{"compound": "Li2W4O13", "space_group": "No. 5", "method": "r2SCAN", "ε_inf": 4.37, "lowest optical phonon frequency ω_opt(Γ) [cm⁻¹]": 37, "top of the phonon spectrum at Γ with the LO–TO correction applied [cm⁻¹]": 1053, "mean polar phonon frequency [cm⁻¹]": 97}
{"compound": "TaO(PO4)", "space_group": "Ama2", "method": "r2SCAN", "ε_inf": 3.83, "lowest optical phonon frequency ω_opt(Γ) [cm⁻¹]": 28, "top of the phonon spectrum at Γ with the LO–TO correction applied [cm⁻¹]": 1235, "mean polar phonon frequency [cm⁻¹]": 262}